Computed values

According to r2SCAN+rVV10, La4BaSe6 (space group Cmcm) has a nearest neighbours (La–Se) of 2.89 Å and a nearest neighbours (Ba–Se) of 3.19 Å.

At the r2SCAN+U level, NiCaLi2F6 (space group R3) shows an effective density of valence states at 300 K of 4e+21 per cm³, a distance to the next valence band of its spin of 0.00 eV and a distance to the valence top of the other spin of 0.20 eV.

According to DFT-r2SCAN, Rh7La3P2 (space group Cmmm) has a mean Bader charge (La) of 1.51 e, a mean Bader charge (Rh) of -0.58 e and a mean Bader charge (P) of -0.23 e.

According to DFT-r2SCAN, Cr2Ag2GeS6 (space group C2/m) has a Curie Weiss temperature of -107 K, a fastest magnon speed of 14 km/s and a slowest magnon speed of 3.5 km/s.

According to DFT-r2SCAN, Bi3AgS5 (space group C2/m) has a shear modulus of 16.6 GPa, a Young's modulus of 44.2 GPa, a Poisson ratio of 0.33, a density of 6.60 g/cm³, a hydrostatic bulk modulus of 41.3 GPa and a universal anisotropy index of 1.8. Experiment gives it a density of 6.72 g/cm³ (calculated from measured unit cell, X-ray density).

At the DFT-r2SCAN level, NiSrSi2 (space group R-3m) shows an interband ε2 (0.5 eV) of 14, an interband ε2 (0.75 eV) of 14, an interband ε2 (1 eV) of 13, an interband ε2 (1.25 eV) of 13, an interband ε2 (1.5 eV) of 11 and an interband ε2 (2 eV) of 9.5.

At the DFT-HSE06 level, FeCu2F6 (space group P21/c) shows a sizes of the largest moments within atomic spheres (Fe) of 3.48 μB, a sizes of the largest moments within atomic spheres (Cu) of 0.81 μB and a sizes of the largest moments within atomic spheres (F) of 0.10 μB.

At the DFT-r2SCAN level, RhFe5Ta6 (space group Immm) shows a sizes of spin moments (with spin-orbit coupling, Ta) of 0.21 μB, a sizes of spin moments (with spin-orbit coupling, Fe) of 1.77 μB, a sizes of spin moments (with spin-orbit coupling, Rh) of 0.25 μB and a net spin moment (with spin-orbit coupling) of 6.48 μB per formula unit.